r2SCAN with a full core hole gives an O atom (neighbours Zn at 1.95 Å (which has 4 O), Zn at 1.99 Å (4 O), Zn at 1.99 Å (4 O), Zn at 2.05 Å (5 O)) in amorphous In-Zn mixed oxide with a molar In-to-Zn ratio of 1:5 (non-defective cell, melt-quench realization 5, spectrum broadened by 1 eV, photon energies calibrated using the experimental ZnO peak) (remark: such values missed their lab check; a learned potential made the glass) an O K-edge XANES onset energy at σ = 0.25 Mb of 532.18 eV, an absorption-weighted mean photon energy ⟨E⟩ at the O K edge from 528 to 548 eV of 538.90 eV, a photon energy of the 1st of 3 absorption maxima at the oxygen K edge of 534.5 eV, a position of the 2nd of 3 oxygen K-edge absorption peaks of 537.7 eV and an O K-edge XAS peak energy E_peak (3rd of 3) of 542.4 eV.
r2SCAN with a full core hole gives an O atom (neighbours Zn at 1.98 Å (which has 4 O), Zn at 2.00 Å (4 O), In at 2.15 Å (5 O), In at 2.25 Å (6 O); 2.56 Å from the defect) at an O vacancy (charge 0; the missing O was bonded to 1 In and 2 Zn; nearest metals Zn at 1.6 Å, Zn at 1.6 Å, In at 2.1 Å, Zn at 2.8 Å and In at 3.0 Å) in amorphous multicomponent oxide with In, Ga and Zn cations in a mole ratio of 1:1:2 (1 eV broadening applied, energy calibrant: measured ZnO peak) (remark: such values missed their lab check; a learned potential made the glass) an O K-edge XANES onset energy at σ = 0.25 Mb of 531.36 eV, an absorption-weighted mean photon energy ⟨E⟩ at the O K edge from 528 to 548 eV of 538.39 eV, a photon energy of the 1st of 2 absorption maxima at the oxygen K edge of 533.8 eV and a position of the 2nd of 2 oxygen K-edge absorption peaks of 537.5 eV.
LAK with a full core hole on r2SCAN geometries predicts that an O atom (neighbours Ga at 1.84 Å (which has 4 O), Ga at 1.88 Å (5 O), Ga at 1.93 Å (5 O)) in amorphous multicomponent oxide with In, Ga and Zn cations in a mole ratio of 1:4:1 (non-defective cell, melt-quench realization 8, spectrum broadened by 1 eV, photon energies calibrated using the experimental ZnO peak) (remark: such values missed their lab check; a learned potential made the glass) has an O K-edge XANES onset energy at σ = 0.25 Mb of 533.05 eV, an absorption-weighted mean photon energy ⟨E⟩ at the O K edge from 528 to 548 eV of 539.06 eV, a photon energy of the 1st of 2 absorption maxima at the oxygen K edge of 535.5 eV and a position of the 2nd of 2 oxygen K-edge absorption peaks of 539.0 eV.
LAK with a full core hole on r2SCAN geometries predicts that an O atom (neighbours Ga at 1.83 Å (which has 4 O), Zn at 1.92 Å (4 O), Zn at 1.93 Å (4 O)) in amorphous multicomponent oxide with In, Ga and Zn cations in a mole ratio of 1:3:6 (non-defective cell, melt-quench realization 8, spectrum broadened by 1 eV, photon energies calibrated using the experimental ZnO peak) (remark: such values missed their lab check; a learned potential made the glass) has an O K-edge XANES onset energy at σ = 0.25 Mb of 532.16 eV, an absorption-weighted mean photon energy ⟨E⟩ at the O K edge from 528 to 548 eV of 538.47 eV, a photon energy of the 1st of 3 absorption maxima at the oxygen K edge of 534.6 eV, a position of the 2nd of 3 oxygen K-edge absorption peaks of 537.1 eV and an O K-edge XAS peak energy E_peak (3rd of 3) of 543.5 eV.
LAK with a full core hole on r2SCAN geometries predicts that an O atom (neighbours Ga at 1.85 Å (which has 4 O), Ga at 1.91 Å (5 O), Ga at 1.95 Å (5 O)) in amorphous Ga-Zn mixed oxide with a molar Ga-to-Zn ratio of 5:1 (non-defective cell, melt-quench realization 5, spectrum broadened by 1 eV, photon energies calibrated using the experimental ZnO peak) (remark: such values missed their lab check; a learned potential made the glass) has an O K-edge XANES onset energy at σ = 0.25 Mb of 532.85 eV, an absorption-weighted mean photon energy ⟨E⟩ at the O K edge from 528 to 548 eV of 539.04 eV, a photon energy of the 1st of 3 absorption maxima at the oxygen K edge of 534.8 eV, a position of the 2nd of 3 oxygen K-edge absorption peaks of 542.7 eV and an O K-edge XAS peak energy E_peak (3rd of 3) of 544.6 eV.
LAK with a full core hole on r2SCAN geometries predicts that an O atom (neighbours In at 2.08 Å (which has 5 O), Ga at 2.11 Å (5 O), In at 2.14 Å (5 O), Zn at 2.14 Å (4 O); 2.79 Å from the defect) at an O vacancy (charge +2; the missing O was bonded to 1 In, 1 Ga and 1 Zn; nearest metals Zn at 2.3 Å, In at 2.4 Å, Ga at 2.6 Å, In at 3.0 Å and In at 3.2 Å) in amorphous multicomponent oxide with In, Ga and Zn cations in a mole ratio of 2:3:1 (1 eV broadening applied, energy calibrant: measured ZnO peak) (remark: such values missed their lab check; a learned potential made the glass; includes a lasting rearrangement of the glass) has an O K-edge XANES onset energy at σ = 0.25 Mb of 531.13 eV, an absorption-weighted mean photon energy ⟨E⟩ at the O K edge from 528 to 548 eV of 538.28 eV, a photon energy of the 1st of 3 absorption maxima at the oxygen K edge of 532.8 eV, a position of the 2nd of 3 oxygen K-edge absorption peaks of 534.2 eV and an O K-edge XAS peak energy E_peak (3rd of 3) of 539.4 eV.
r2SCAN with half a core hole predicts that an O atom (of a hydroxyl; neighbours Ga at 1.86 Å (which has 4 O), Zn at 1.93 Å (4 O); H at 1.001 Å; 1.0 Å from the defect) at interstitial H (charge +1; as a hydroxyl; nearest metals Zn at 2.3 Å, Ga at 2.4 Å, Zn at 2.6 Å, Zn at 2.8 Å and Ga at 3.1 Å) in amorphous Ga-Zn mixed oxide with a molar Ga-to-Zn ratio of 2:1 (1 eV broadening applied, energy calibrant: measured ZnO peak) (remark: such values missed their lab check; a learned potential made the glass) has an O K-edge XANES onset energy at σ = 0.25 Mb of 534.10 eV, an absorption-weighted mean photon energy ⟨E⟩ at the O K edge from 528 to 548 eV of 540.68 eV, a photon energy of the 1st of 2 absorption maxima at the oxygen K edge of 541.4 eV and a position of the 2nd of 2 oxygen K-edge absorption peaks of 546.8 eV.
r2SCAN with half a core hole gives an O atom (neighbours Ga at 1.88 Å (which has 5 O), Ga at 2.01 Å (6 O), In at 2.17 Å (6 O), In at 2.34 Å (6 O); 2.69 Å from the defect) at an O vacancy (charge +2; the missing O was bonded to 1 In and 2 Ga; nearest metals Ga at 2.1 Å, In at 2.1 Å, Ga at 2.2 Å, Ga at 2.6 Å and Ga at 3.4 Å) in amorphous In-Ga mixed oxide with a molar In-to-Ga ratio of 1:2 (1 eV broadening applied, energy calibrant: measured ZnO peak) (remark: such values missed their lab check; a learned potential made the glass) an O K-edge XANES onset energy at σ = 0.25 Mb of 532.12 eV, an absorption-weighted mean photon energy ⟨E⟩ at the O K edge from 528 to 548 eV of 539.02 eV, a photon energy of the 1st of 3 absorption maxima at the oxygen K edge of 535.2 eV, a position of the 2nd of 3 oxygen K-edge absorption peaks of 539.3 eV and an O K-edge XAS peak energy E_peak (3rd of 3) of 541.7 eV.
LAK with a full core hole on r2SCAN geometries predicts that an O atom (of a hydroxyl; neighbours Ga at 1.97 Å (which has 4 O), In at 2.14 Å (5 O), Zn at 2.47 Å (4 O); H at 0.981 Å; 0.98 Å from the defect) at interstitial H (charge +1; as a hydroxyl; nearest metals Ga at 2.4 Å, In at 2.7 Å, Zn at 2.9 Å, In at 2.9 Å and Zn at 3.2 Å) in low-density amorphous InGaZnO4 (4.75 g/cm³) (1 eV broadening applied, energy calibrant: measured ZnO peak) (remark: such values missed their lab check; a learned potential made the glass) has an O K-edge XANES onset energy at σ = 0.25 Mb of 533.81 eV, an absorption-weighted mean photon energy ⟨E⟩ at the O K edge from 528 to 548 eV of 539.14 eV and an energy position E_max of the only O K-edge XAS maximum of 537.4 eV.
r2SCAN with a full core hole gives an O atom (neighbours Ga at 1.86 Å (which has 4 O), Ga at 1.93 Å (4 O), Ga at 1.94 Å (4 O); 2.1 Å from the defect) at an O vacancy (charge +2; the missing O was bonded to 3 Ga; nearest metals Ga at 2.0 Å, Ga at 2.2 Å, Ga at 2.3 Å, Ga at 3.2 Å and Ga at 3.9 Å) in amorphous In-Ga mixed oxide with a molar In-to-Ga ratio of 1:5 (1 eV broadening applied, energy calibrant: measured ZnO peak) (remark: such values missed their lab check; a learned potential made the glass) an O K-edge XANES onset energy at σ = 0.25 Mb of 532.70 eV, an absorption-weighted mean photon energy ⟨E⟩ at the O K edge from 528 to 548 eV of 538.67 eV, a photon energy of the 1st of 3 absorption maxima at the oxygen K edge of 534.2 eV, a position of the 2nd of 3 oxygen K-edge absorption peaks of 536.8 eV and an O K-edge XAS peak energy E_peak (3rd of 3) of 545.9 eV.
LAK with a full core hole on r2SCAN geometries predicts that an O atom (neighbours Zn at 1.92 Å (which has 4 O), Ga at 1.99 Å (5 O), Ga at 2.09 Å (6 O), In at 2.18 Å (6 O)) in amorphous multicomponent oxide with In, Ga and Zn cations in a mole ratio of 1:2:1 (non-defective cell, melt-quench realization 8, spectrum broadened by 1 eV, photon energies calibrated using the experimental ZnO peak) (remark: such values missed their lab check; a learned potential made the glass) has an O K-edge XANES onset energy at σ = 0.25 Mb of 532.27 eV, an absorption-weighted mean photon energy ⟨E⟩ at the O K edge from 528 to 548 eV of 538.81 eV, a photon energy of the 1st of 2 absorption maxima at the oxygen K edge of 533.8 eV and a position of the 2nd of 2 oxygen K-edge absorption peaks of 539.3 eV.
LAK with a full core hole on r2SCAN geometries gives an O atom (neighbours Zn at 2.01 Å (which has 5 O), In at 2.10 Å (6 O), In at 2.10 Å (5 O), In at 2.27 Å (6 O)) in amorphous In-Ga-Zn oxide (In:Ga:Zn = 5:1:3) (defect-free, quenched sample 6, 1 eV broadening, energy scale calibrated to ZnO's measured peak) (remark: such values missed their lab check; a learned potential made the glass) an O K-edge XANES onset energy at σ = 0.25 Mb of 531.36 eV, an absorption-weighted mean photon energy ⟨E⟩ at the O K edge from 528 to 548 eV of 538.77 eV, a photon energy of the 1st of 4 absorption maxima at the oxygen K edge of 532.7 eV, a position of the 2nd of 4 oxygen K-edge absorption peaks of 537.3 eV, an O K-edge XAS peak energy E_peak (3rd of 4) of 540.4 eV and an O K-edge XANES peak energy (peak 4 of 4) of 543.6 eV.
LAK with a full core hole on r2SCAN geometries gives an O atom (neighbours Ga at 1.91 Å (which has 4 O), Ga at 1.93 Å (5 O), Ga at 2.24 Å (5 O), Ga at 2.27 Å (5 O); 1.55 Å from the defect) at an O vacancy (charge +2; the missing O was bonded to 3 Ga; nearest metals Ga at 1.7 Å, Ga at 2.0 Å, Ga at 2.8 Å, Ga at 3.3 Å and Ga at 3.3 Å) in amorphous form of Ga2O3 (1 eV broadening applied, energy calibrant: measured ZnO peak) (remark: such values missed their lab check; a learned potential made the glass; includes a lasting rearrangement of the glass) an O K-edge XANES onset energy at σ = 0.25 Mb of 532.21 eV, an absorption-weighted mean photon energy ⟨E⟩ at the O K edge from 528 to 548 eV of 538.47 eV, a photon energy of the 1st of 2 absorption maxima at the oxygen K edge of 533.4 eV and a position of the 2nd of 2 oxygen K-edge absorption peaks of 540.4 eV.
LAK with a full core hole on r2SCAN geometries predicts that an O atom (neighbours Zn at 2.03 Å (which has 4 O), In at 2.10 Å (5 O), Zn at 2.17 Å (5 O), In at 2.17 Å (6 O); 3.36 Å from the defect) at an O vacancy (charge 0; the missing O was bonded to 2 In and 2 Zn; nearest metals Zn at 1.4 Å, In at 1.8 Å, Zn at 1.9 Å, In at 2.5 Å and In at 3.5 Å) in amorphous In-Ga-Zn oxide (In:Ga:Zn = 2:1:3) (1 eV broadening, energy scale calibrated to ZnO's measured peak) (remark: such values missed their lab check; a learned potential made the glass) has an O K-edge XANES onset energy at σ = 0.25 Mb of 531.47 eV, an absorption-weighted mean photon energy ⟨E⟩ at the O K edge from 528 to 548 eV of 538.41 eV, a photon energy of the 1st of 2 absorption maxima at the oxygen K edge of 533.3 eV and a position of the 2nd of 2 oxygen K-edge absorption peaks of 539.4 eV.
r2SCAN with half a core hole predicts that an O atom (neighbours Zn at 1.91 Å (which has 3 O), Zn at 1.95 Å (4 O), Zn at 2.00 Å (4 O), Zn at 2.07 Å (5 O); 2.73 Å from the defect) at an O vacancy (charge 0; the missing O was bonded to 1 In and 3 Zn; nearest metals In at 1.9 Å, Zn at 2.0 Å, Zn at 2.5 Å, Zn at 2.6 Å and Zn at 3.3 Å) in amorphous In-Zn oxide (In:Zn = 1:2) (1 eV broadening, energy scale calibrated to ZnO's measured peak) (remark: such values missed their lab check; a learned potential made the glass; the structure isn't a minimum in HSE06; includes a lasting rearrangement of the glass) has an O K-edge XANES onset energy at σ = 0.25 Mb of 532.00 eV, an absorption-weighted mean photon energy ⟨E⟩ at the O K edge from 528 to 548 eV of 538.87 eV, a photon energy of the 1st of 3 absorption maxima at the oxygen K edge of 535.0 eV, a position of the 2nd of 3 oxygen K-edge absorption peaks of 536.9 eV and an O K-edge XAS peak energy E_peak (3rd of 3) of 540.8 eV.
r2SCAN with half a core hole predicts that an O atom (neighbours In at 2.07 Å (which has 5 O), In at 2.15 Å (5 O), In at 2.21 Å (6 O), In at 2.30 Å (6 O)) in amorphous form of In2O3 (non-defective cell, melt-quench realization 5, spectrum broadened by 1 eV, photon energies calibrated using the experimental ZnO peak) (remark: such values missed their lab check; a learned potential made the glass) has an O K-edge XANES onset energy at σ = 0.25 Mb of 531.13 eV, an absorption-weighted mean photon energy ⟨E⟩ at the O K edge from 528 to 548 eV of 538.57 eV, a photon energy of the 1st of 2 absorption maxima at the oxygen K edge of 533.2 eV and a position of the 2nd of 2 oxygen K-edge absorption peaks of 540.5 eV.
r2SCAN with a full core hole predicts that an O atom (of a hydroxyl; neighbours In at 2.18 Å (which has 5 O), In at 2.30 Å (6 O), In at 2.63 Å (6 O); H at 0.978 Å; 0.98 Å from the defect) at interstitial H (charge +1; as a hydroxyl; nearest metals Zn at 2.7 Å, In at 2.7 Å, In at 2.9 Å, Zn at 3.0 Å and In at 3.2 Å) in amorphous In-Zn oxide (In:Zn = 2:1) (1 eV broadening, energy scale calibrated to ZnO's measured peak) (remark: such values missed their lab check; a learned potential made the glass) has an O K-edge XANES onset energy at σ = 0.25 Mb of 533.18 eV, an absorption-weighted mean photon energy ⟨E⟩ at the O K edge from 528 to 548 eV of 538.80 eV, a photon energy of the 1st of 2 absorption maxima at the oxygen K edge of 536.2 eV and a position of the 2nd of 2 oxygen K-edge absorption peaks of 538.8 eV.
r2SCAN with a full core hole predicts that an O atom (of a hydroxyl; neighbours Ga at 1.97 Å (which has 5 O), In at 2.22 Å (6 O), In at 2.47 Å (6 O); H at 0.975 Å; 0.97 Å from the defect) at interstitial H (charge +1; as a hydroxyl; nearest metals Ga at 2.4 Å, In at 2.6 Å, Ga at 2.7 Å, Ga at 2.7 Å and In at 3.2 Å) in amorphous multicomponent oxide with In, Ga and Zn cations in a mole ratio of 3:2:1 (1 eV broadening applied, energy calibrant: measured ZnO peak) (remark: such values missed their lab check; a learned potential made the glass) has an O K-edge XANES onset energy at σ = 0.25 Mb of 533.61 eV, an absorption-weighted mean photon energy ⟨E⟩ at the O K edge from 528 to 548 eV of 539.47 eV, a photon energy of the 1st of 2 absorption maxima at the oxygen K edge of 537.1 eV and a position of the 2nd of 2 oxygen K-edge absorption peaks of 540.1 eV.
r2SCAN with a full core hole gives an O atom (neighbours Ga at 1.80 Å (which has 4 O), Ga at 1.84 Å (5 O), Zn at 2.01 Å (4 O)) in amorphous Ga-Zn mixed oxide with a molar Ga-to-Zn ratio of 1:2 (non-defective cell, melt-quench realization 4, spectrum broadened by 1 eV, photon energies calibrated using the experimental ZnO peak) (remark: such values missed their lab check; a learned potential made the glass) an O K-edge XANES onset energy at σ = 0.25 Mb of 532.68 eV, an absorption-weighted mean photon energy ⟨E⟩ at the O K edge from 528 to 548 eV of 539.07 eV, a photon energy of the 1st of 4 absorption maxima at the oxygen K edge of 535.1 eV, a position of the 2nd of 4 oxygen K-edge absorption peaks of 538.7 eV, an O K-edge XAS peak energy E_peak (3rd of 4) of 542.1 eV and an O K-edge XANES peak energy (peak 4 of 4) of 544.1 eV.
r2SCAN with half a core hole predicts that an O atom (of a hydroxyl; neighbours Zn at 2.05 Å (which has 5 O), In at 2.26 Å (6 O), In at 2.27 Å (6 O); H at 0.968 Å; 0.97 Å from the defect) at interstitial H (charge +1; as a hydroxyl; nearest metals Zn at 2.5 Å, In at 2.7 Å, In at 2.8 Å, In at 2.8 Å and In at 3.4 Å) in amorphous multicomponent oxide with In, Ga and Zn cations in a mole ratio of 10:1:1 (1 eV broadening applied, energy calibrant: measured ZnO peak) (remark: such values missed their lab check; a learned potential made the glass) has an O K-edge XANES onset energy at σ = 0.25 Mb of 533.68 eV, an absorption-weighted mean photon energy ⟨E⟩ at the O K edge from 528 to 548 eV of 539.88 eV, a photon energy of the 1st of 2 absorption maxima at the oxygen K edge of 536.7 eV and a position of the 2nd of 2 oxygen K-edge absorption peaks of 539.9 eV.
LAK with a full core hole on r2SCAN geometries predicts that an O atom (neighbours Zn at 1.96 Å (which has 5 O), In at 2.09 Å (5 O), In at 2.14 Å (5 O), In at 2.40 Å (6 O)) in amorphous multicomponent oxide with In, Ga and Zn cations in a mole ratio of 5:1:6 (defect-free cell from quench 7, reconstructed into a lower-energy geometry, 1 eV spectral smearing, energy scale anchored to the experimental peak of ZnO) (remark: such values missed their lab check; a learned potential made the glass) has an O K-edge XANES onset energy at σ = 0.25 Mb of 531.19 eV, an absorption-weighted mean photon energy ⟨E⟩ at the O K edge from 528 to 548 eV of 538.57 eV, a photon energy of the 1st of 5 absorption maxima at the oxygen K edge of 532.6 eV, a position of the 2nd of 5 oxygen K-edge absorption peaks of 538.1 eV, an O K-edge XAS peak energy E_peak (3rd of 5) of 540.5 eV and an O K-edge XANES peak energy (peak 4 of 5) of 543.9 eV.
r2SCAN with a full core hole predicts that an O atom (neighbours Ga at 1.94 Å (which has 5 O), In at 2.17 Å (6 O), In at 2.26 Å (5 O), In at 2.26 Å (5 O)) in amorphous In-Ga oxide (In:Ga = 3:1) (defect-free, quenched sample 8, 1 eV broadening, energy scale calibrated to ZnO's measured peak) (remark: such values missed their lab check; a learned potential made the glass) has an O K-edge XANES onset energy at σ = 0.25 Mb of 531.69 eV, an absorption-weighted mean photon energy ⟨E⟩ at the O K edge from 528 to 548 eV of 538.61 eV, a photon energy of the 1st of 4 absorption maxima at the oxygen K edge of 533.7 eV, a position of the 2nd of 4 oxygen K-edge absorption peaks of 537.5 eV, an O K-edge XAS peak energy E_peak (3rd of 4) of 540.2 eV and an O K-edge XANES peak energy (peak 4 of 4) of 546.8 eV.
r2SCAN with half a core hole gives a hydroxyl's O at interstitial H (charge +1) in amorphous In-Zn mixed oxide with a molar In-to-Zn ratio of 1:1 (remark: such values missed their lab check; a learned potential made the glass; some sites aren't minima in HSE06; some sites include a lasting rearrangement of the glass) an O K-edge onset (σ = 0.25 Mb, 1 eV broadening, calibrated to expt. ZnO peak, avg. of 28 sites) of 533.15 eV, a 28-site minimum of the O K-shell photoabsorption threshold E_th (0.25 Mb crossing, 1 eV smearing, calibrated to the experimental ZnO peak position) of 532.12 eV, a maximum O K-edge absorption onset over 28 sites (cross-section threshold 0.25 Mb, 1 eV broadening, calibrated to the measured ZnO peak) of 533.95 eV, a standard deviation (1σ) of the O K-edge absorption onset over 28 sites of 0.52 eV, a photon energy at which the O K-edge cross-section first reaches 0.25 Mb, averaged over the 9 sites bonded to 2 In and 1 Zn (1 eV broadening, calibrated to the measured ZnO peak) of 533.02 eV and a mean O K-edge NEXAFS onset of the 8 sites having 3 In as bonded neighbours (threshold of 0.25 Mb, spectra broadened by 1 eV and calibrated to the experimental peak of ZnO) of 532.78 eV.
LAK with a full core hole on r2SCAN geometries gives an O atom (neighbours Ga at 1.98 Å (which has 5 O), In at 2.03 Å (4 O), In at 2.16 Å (5 O); 2.78 Å from the defect) at an O vacancy (charge +2; the missing O was bonded to 1 In and 2 Ga; nearest metals In at 2.4 Å, Ga at 2.9 Å, In at 3.3 Å, Ga at 3.4 Å and Ga at 3.5 Å) in amorphous In-Ga oxide (In:Ga = 1:1) (1 eV broadening, energy scale calibrated to ZnO's measured peak) (remark: such values missed their lab check; a learned potential made the glass; includes a lasting rearrangement of the glass) an O K-edge XANES onset energy at σ = 0.25 Mb of 530.22 eV, an absorption-weighted mean photon energy ⟨E⟩ at the O K edge from 528 to 548 eV of 538.35 eV, a photon energy of the 1st of 3 absorption maxima at the oxygen K edge of 534.5 eV, a position of the 2nd of 3 oxygen K-edge absorption peaks of 538.1 eV and an O K-edge XAS peak energy E_peak (3rd of 3) of 541.8 eV.
LAK with a full core hole on r2SCAN geometries gives an O atom (neighbours In at 2.14 Å (which has 4 O), In at 2.21 Å (6 O), Zn at 2.28 Å (4 O), In at 2.33 Å (5 O)) in amorphous In-Zn oxide (In:Zn = 5:1) (defect-free, quenched sample 7, rearranged to a lower form, 1 eV broadening, energy scale calibrated to ZnO's measured peak) (remark: such values missed their lab check; a learned potential made the glass) an O K-edge XANES onset energy at σ = 0.25 Mb of 530.94 eV, an absorption-weighted mean photon energy ⟨E⟩ at the O K edge from 528 to 548 eV of 538.16 eV, a photon energy of the 1st of 3 absorption maxima at the oxygen K edge of 532.4 eV, a position of the 2nd of 3 oxygen K-edge absorption peaks of 537.0 eV and an O K-edge XAS peak energy E_peak (3rd of 3) of 546.1 eV.
r2SCAN with half a core hole gives an O atom (neighbours Zn at 1.77 Å (which has 2 O), Zn at 1.91 Å (4 O), Zn at 1.92 Å (4 O); 3.07 Å from the defect) at an O vacancy (charge +2; the missing O was bonded to 1 Ga and 2 Zn; nearest metals Ga at 1.8 Å, Zn at 2.1 Å, Zn at 2.5 Å, Zn at 3.2 Å and Zn at 3.6 Å) in amorphous Ga-Zn oxide (Ga:Zn = 1:5) (1 eV broadening, energy scale calibrated to ZnO's measured peak) (remark: such values missed their lab check; a learned potential made the glass) an O K-edge XANES onset energy at σ = 0.25 Mb of 531.26 eV, an absorption-weighted mean photon energy ⟨E⟩ at the O K edge from 528 to 548 eV of 539.00 eV, a photon energy of the 1st of 3 absorption maxima at the oxygen K edge of 535.3 eV, a position of the 2nd of 3 oxygen K-edge absorption peaks of 536.9 eV and an O K-edge XAS peak energy E_peak (3rd of 3) of 547.0 eV.
r2SCAN with half a core hole gives an O atom (neighbours Ga at 1.79 Å (which has 4 O), Zn at 1.94 Å (5 O), Zn at 1.95 Å (4 O)) in amorphous Ga-Zn mixed oxide with a molar Ga-to-Zn ratio of 1:1 (non-defective cell, melt-quench realization 2, spectrum broadened by 1 eV, photon energies calibrated using the experimental ZnO peak) (remark: such values missed their lab check; a learned potential made the glass) an O K-edge XANES onset energy at σ = 0.25 Mb of 532.13 eV, an absorption-weighted mean photon energy ⟨E⟩ at the O K edge from 528 to 548 eV of 538.98 eV, a photon energy of the 1st of 3 absorption maxima at the oxygen K edge of 535.8 eV, a position of the 2nd of 3 oxygen K-edge absorption peaks of 538.1 eV and an O K-edge XAS peak energy E_peak (3rd of 3) of 543.3 eV.
r2SCAN with half a core hole predicts that an O atom (neighbours In at 2.06 Å (which has 6 O), In at 2.08 Å (5 O), Zn at 2.09 Å (5 O), Zn at 2.20 Å (5 O)) in amorphous In-Ga-Zn oxide (In:Ga:Zn = 2:1:2) (defect-free, quenched sample 5, 1 eV broadening, energy scale calibrated to ZnO's measured peak) (remark: such values missed their lab check; a learned potential made the glass) has an O K-edge XANES onset energy at σ = 0.25 Mb of 531.26 eV, an absorption-weighted mean photon energy ⟨E⟩ at the O K edge from 528 to 548 eV of 538.66 eV, a photon energy of the 1st of 4 absorption maxima at the oxygen K edge of 535.0 eV, a position of the 2nd of 4 oxygen K-edge absorption peaks of 537.8 eV, an O K-edge XAS peak energy E_peak (3rd of 4) of 540.4 eV and an O K-edge XANES peak energy (peak 4 of 4) of 546.1 eV.
LAK with a full core hole on r2SCAN geometries predicts that an O atom (neighbours In at 2.09 Å (which has 5 O), In at 2.11 Å (6 O), In at 2.28 Å (6 O), In at 2.46 Å (6 O)) in amorphous In-Ga mixed oxide with a molar In-to-Ga ratio of 2:1 (non-defective cell, melt-quench realization 6, spectrum broadened by 1 eV, photon energies calibrated using the experimental ZnO peak) (remark: such values missed their lab check; a learned potential made the glass) has an O K-edge XANES onset energy at σ = 0.25 Mb of 531.43 eV, an absorption-weighted mean photon energy ⟨E⟩ at the O K edge from 528 to 548 eV of 538.45 eV, a photon energy of the 1st of 4 absorption maxima at the oxygen K edge of 533.1 eV, a position of the 2nd of 4 oxygen K-edge absorption peaks of 538.6 eV, an O K-edge XAS peak energy E_peak (3rd of 4) of 540.5 eV and an O K-edge XANES peak energy (peak 4 of 4) of 546.2 eV.
r2SCAN with half a core hole predicts that an O atom (neighbours In at 2.10 Å (which has 5 O), In at 2.12 Å (5 O), In at 2.25 Å (6 O), In at 2.41 Å (6 O)) in amorphous multicomponent oxide with In, Ga and Zn cations in a mole ratio of 2:1:1 (non-defective cell, melt-quench realization 5, spectrum broadened by 1 eV, photon energies calibrated using the experimental ZnO peak) (remark: such values missed their lab check; a learned potential made the glass) has an O K-edge XANES onset energy at σ = 0.25 Mb of 531.64 eV, an absorption-weighted mean photon energy ⟨E⟩ at the O K edge from 528 to 548 eV of 538.02 eV, a photon energy of the 1st of 2 absorption maxima at the oxygen K edge of 533.8 eV and a position of the 2nd of 2 oxygen K-edge absorption peaks of 538.7 eV.